Computed values

Crystal, Space group, Case, Method, Result
monoclinic K₃TiSe₃, "P2₁/c, no. 14", "gap: HSE06, wavelength: 193, period: 100, width: 30, height: 150", "r2SCAN+rVV10 with the gap of HSE06, with independent particles", real part of the film's complex refractive index at 193 nm 2.02; film extinction coefficient at 193 nm 0.97
orthorhombic SrCoGa₄, "Pmma, no. 51", "(001) slab, non-spin-polarized", GGA-PBEsol, work function 2.81 eV
monoclinic ordered Tl₃Te₁.₅S₀.₅, "C2/m, no. 12", (310) slab, r2SCAN+rVV10, E_surf 0.31 J/m2
orthorhombic CaIn₂O₄, "Pnma, no. 62", -, r²SCAN, modulus of rigidity (G) 71 GPa; Young's modulus of elasticity 183 GPa
monoclinic Na₄CuO₃, "Cc, no. 9", -, Boltzmann equation in the hybrid HSE06, off-diagonal share of the lattice thermal conductivity at 300 K in an HSE06 BTE calculation 46.74 %; average phonon linewidth-to-frequency ratio at 300 K from the Boltzmann transport equation with HSE06 6.70 %
CuBSeS, Cc, -, r²SCAN, magnetization M 0.00 μB per atom
tetragonal AgMg₂InTe₄, "I4̄2m, no. 121", -, evGW0 from r2SCAN, minimum direct band gap (evGW0) 2.54 eV
trigonal Li₆MgPb₂, "P3̄m1, no. 164", -, r²SCAN, calculated density 4.73 g/cm^3; energy relative to competing phases 24 meV/atom; cohesive energy 2.20 eV per atom; density of states at the Fermi energy 0.18 per eV per atom
monoclinic CaGd₂Te₄, "P2/m, no. 10", -, r²SCAN, incompressibility 34 GPa
V4O7, P-1, start: HSE06, spin-polarised G0W0 from HSE06, E(lowest unoccupied d) − E_CBM (G₀W₀/HSE06) 0.00 eV
orthorhombic Ag₂SeO₄, "Fddd, no. 70", -, BSE on r2SCAN, O K-edge linear dichroism 0.978 Mb; E_CBM − E_peak for the first O K-edge XANES peak (BSE) 0.3 eV
ZnBeSi2N4, I-4, (102) surface, r²SCAN, E_surf 2.51 J/m2